DFT results

Q: What does r2SCAN give for Zr solute atom at the [1-10]-axis Σ11 symmetric tilt CSL boundary on the (113) plane of fcc Rh (solute on the Rh site 2.3 Å away from the interface plane, boundary area of 0.84 nm² per solute atom) (remark: this method missed its lab check)?
A: The solute segregation energy, referenced to a substitutional site in bulk Rh (negative values favour segregation) is -0.01 eV.